| Crystal | Space group | System | Theory | Remark | Result |
|---|---|---|---|---|---|
| Ni | Fm-3m | B step (close-packed, with a triangular microfacet) on the (111) surface, unreconstructed, one layer high, from the vicinal (553) surface with terraces 9.2 Å wide | GGA-PBEsol | the same calculation in r2SCAN+rVV10 missed its lab check | formation energy per step-edge period 418 meV; step formation energy β per unit length 170.7 meV/Å |
| cubic W | Im-3m | [0-11]-oriented step edge, as found on vicinal surfaces inclined toward (100), on the (211) face, obtained from the unreconstructed stepped (311) surface with single-layer steps and 7.3 Å terraces | RPBE on rescaled PBEsol geometries | the same calculation in r2SCAN+rVV10 missed its lab check; depends on the convention for the terraces' area, here their perpendicular projection | formation energy per step-edge period 583 meV; step formation energy β per unit length 128.8 meV/Å |
| CoSi2 | - | open step along [11-2] on the (111) surface, fluorite structure, unreconstructed, terrace ending in a whole Si-Co-Si layer, one layer high, from the vicinal (597) surface with terraces 13.2 Å wide, lowest-energy edge termination in PBEsol at midway chemical potentials, whose least coordinated atom is Si with 5 neighbours, with 1 more Si atom per period than the crystal and its terraces would have | RPBE on rescaled PBEsol geometries | the same calculation in r2SCAN+rVV10 missed its lab check | step energy per repeat unit at the midpoint of the pure-element chemical potential limits 1206 meV; formation energy per unit length of step edge (chemical potentials centered between the pure-element bounds) 182.9 meV/Å; formation energy per step period at the chemical potential of elemental cobalt 1524 meV; formation energy per step period at the chemical potential of elemental silicon 888 meV |